According to rev-vdW-DF2 on r2SCAN+rVV10 geometries, single CH₄ molecule + free-standing graphene with a 6-atom, single-hexagon pore (remark: r2SCAN+rVV10 missed its lab check on the few such cases measured; the molecule can also react with the sheet) has a physisorption energy (negative if bound) of -0.125 eV. According to rev-vdW-DF2 on r2SCAN+rVV10 geometries, a single neon atom on a suspended single-layer 1H-MoTe₂ membrane with one tellurium atom missing from its upper side (remark: r2SCAN+rVV10 missed its lab check on the few such cases measured) has an adsorption energy in the physisorption well on the upper side, negative if bound of -0.054 eV. According to RPBE-D3(0) on r2SCAN+rVV10 geometries, one H2 molecule on free-standing monolayer 1H-MoSe2 with O in place of one Se of the upper face (remark: r2SCAN+rVV10 missed its lab check on the few such cases measured) has an adsorption energy in the physisorption well on the upper side, negative if bound of -0.112 eV. According to HSE06-D3(BJ)//r2SCAN+rVV10, the reaction GaCl(g) → GaCl* (adsorption of a growth species) on clean GaSb (110) (1.58 nm² cell) (remark: not checked against measurements) has an adsorption energy (negative values indicate binding) of -1.48 eV. At the BEEF-vdW on rescaled rev-vdW-DF2 geometries level, atomic C on the Si/Ti-terminated Ti5Si3(0001) surface (2.1 C atoms/nm², most stable site) (remark: the same calculation in rev-vdW-DF2 missed its lab check on pure metals) shows a chemisorption energy of C for μ_C = E(CH₄) − 2 E(H₂) (gas-phase references, negative if exothermic) of 1.06 eV. At the r2SCAN+rVV10 level, the reaction InCH3(g) → InCH3* (adsorption of a growth species) on bare AlAs(110) (1.36 nm² cell) (remark: not checked against measurements) shows an adsorption energy, negative when bound of -1.97 eV. At the rev-vdW-DF2 level, atomic F on the Ni-terminated δ-Ni2Si(100) surface (axes b < a < c, 1.9 F atoms/nm², most stable site) (remark: this method missed its lab check on pure metals; the clean slab may be magnetic) shows a binding energy of F with respect to gaseous HF less half a H₂ molecule, negative if exothermic of -0.85 eV. According to RPBE on rescaled rev-vdW-DF2 geometries, atomic C on the Ru(10-11) surface (1.5 C atoms/nm², most stable site) (remark: the same calculation in rev-vdW-DF2 missed its lab check on pure metals) has a chemisorption energy of C for μ_C = E(CH₄) − 2 E(H₂) (gas-phase references, negative if exothermic) of 0.86 eV.